Simulation summary

When an orthorhombic BaSrCuO3(100) slab [Pmmn] (7.4-Å-thick slab) is calculated with vdW-DF2, the density of states N(E) averaged over approximately E_F ± 0.2 eV is 0.156 states/eV per atom and the maximum local spin moment is 0.000 Bohr magnetons.
We ran PBE+rVV10L on a WC-type MoN(11-20) slab (8.6-Å-thick slab) and found that its density of states N(E) averaged over approximately E_F ± 0.2 eV is 0.606 states/eV per atom.
We ran DFT-PBEsol on the (11-20) surface of AlB2 [P6/mmm] (6.0 Å film) and found that its density of states N(E) averaged over approximately E_F ± 0.2 eV is 0.232 states/eV per atom.
We ran DFT-PBEsol on an orthorhombic HfTiSi2(010) slab [Pmc21] (5.1-Å-thick slab) and found that its density of states N(E) averaged over approximately E_F ± 0.2 eV is 1.070 states/eV per atom.
When an ε-Ti2N(001) slab [P42/mnm] (6.0-Å-thick slab) is calculated with DFT-PBE, the density of states N(E) averaged over approximately E_F ± 0.2 eV is 1.074 states/eV per atom.
When a tetragonal Zr2Ni(101) slab [I4/mcm] (8.0-Å-thick slab) is calculated with DFT-PBE, the density of states N(E) averaged over approximately E_F ± 0.2 eV is 1.192 states/eV per atom.
When tetragonal SrAu2As2 [P4/nmm] is calculated with revPBE+D3(BJ), the density of states N(E) averaged over approximately E_F ± 0.2 eV is 0.372 states/eV per atom.
When a (110) film of W (about 11 Å thick, with Nb for the outermost W) is calculated with DFT (LDA), the density of states N(E) averaged over approximately E_F ± 0.2 eV is 0.689 states/eV per atom.
We ran DFT-PBEsol on a tetragonal CePt2Si2(100) slab [P4/nmm] (4.2-Å-thick slab) and found that its density of states N(E) averaged over approximately E_F ± 0.2 eV is 1.716 states/eV per atom.
When a tetragonal CoNi2Si6(100) slab [I4/mmm] (7.6-Å-thick slab) is calculated with DFT-PBE, the density of states N(E) averaged over approximately E_F ± 0.2 eV is 0.268 states/eV per atom.
When a beta-Sn(110) slab [I41/amd] (10.3-Å-thick slab) is calculated with DFT-PBEsol (remark: doubtful), the density of states N(E) averaged over approximately E_F ± 0.2 eV is 0.624 states/eV per atom.
We ran DFT-PBEsol on an orthorhombic CaHfPt2(010) slab [Amm2] (6.8-Å-thick slab) and found that its density of states N(E) averaged over approximately E_F ± 0.2 eV is 0.700 states/eV per atom.
We ran DFT-r2SCAN on a hexagonal close-packed Pd(0001) slab (9.1-Å-thick slab) and found that its density of states N(E) averaged over approximately E_F ± 0.2 eV is 2.047 states/eV per atom.
When a monoclinic Si6C3SnGe2(010) slab [Cm] (5.4-Å-thick slab) is calculated with r²SCAN+SOC, the density of states N(E) averaged over approximately E_F ± 0.2 eV is 0.398 states/eV per atom.
We ran DFT-PBEsol on a tetragonal PtAl(110) slab [P4/mmm] (11.4-Å-thick slab) and found that its density of states N(E) averaged over approximately E_F ± 0.2 eV is 0.293 states/eV per atom.
We ran DFT-PBEsol on the (010) surface of Si2GeSn [Cm] (7.7 Å film) and found that its density of states N(E) averaged over approximately E_F ± 0.2 eV is 0.362 states/eV per atom.
We ran DFT-PBEsol on the (110) surface of TiTaC [Imma] (8.7 Å film) and found that its density of states N(E) averaged over approximately E_F ± 0.2 eV is 0.642 states/eV per atom.
We ran DFT-PBE on an orthorhombic TaW2CN2(010) slab [Amm2] (17.6-Å-thick slab) and found that its density of states N(E) averaged over approximately E_F ± 0.2 eV is 0.318 states/eV per atom.
When an orthorhombic TiTa3NbC5(010) slab [Imm2] (6.7-Å-thick slab) is calculated with DFT-PBE (remark: doubtful), the density of states N(E) averaged over approximately E_F ± 0.2 eV is 0.344 states/eV per atom.
We ran PBE+D3(BJ) on a nanosheet of monoclinic TaSnS4 [P2/m] (1 ML) and found that its density of states N(E) averaged over approximately E_F ± 0.2 eV is 0.409 states/eV per atom.
We ran optB86b-vdW on a hexagonal ZrN(10-10) slab [P63/mmc] (5.5-Å-thick slab) and found that its density of states N(E) averaged over approximately E_F ± 0.2 eV is 0.455 states/eV per atom.
We ran DFT (LDA) on a monoclinic HfNb3Ti2C6(100) slab [C2/m] (6.6-Å-thick slab) and found that its density of states N(E) averaged over approximately E_F ± 0.2 eV is 0.246 states/eV per atom.
We ran rev-vdW-DF2 on a nanosheet of monoclinic ZrMoSe2Te2 [Cm] (2L) and found that its density of states N(E) averaged over approximately E_F ± 0.2 eV is 0.486 states/eV per atom.
When an orthorhombic PtNiSi2(010) slab [Pmc21] (17.3-Å-thick slab) is calculated with DFT-PBEsol, the density of states N(E) averaged over approximately E_F ± 0.2 eV is 0.427 states/eV per atom.